Calculated properties

* In atom dissolved interstitially in amorphous Y2O3, defect charge +3, energetically preferred site of each cell, arithmetic mean over cells: DFT (r2SCAN) (remark: this method missed its lab check; a learned potential made the glass) dNN of In 2.06 Å